Computed values

Crystal	Space group	System	Theory	Volume per atom [Å^3/atom]
ordered Ta₀.₅Nb₀.₅C	R3̄m	at 6 GPa	DFT-PBE	10.9